When tetragonal Sr2ScO3H (I4mm, tetragonal) (lattice fixed to that of Sr2AlO3H) is calculated with DD-r²SCANH, the calculated smallest direct gap is 6.814 eV.

We ran HSE06 on rhombohedral ordered Ba0.5Ca0.5Se (R-3m, rhombohedral) (lattice fixed to that of BaCaTe2) and found that its calculated smallest direct gap is 3.055 eV.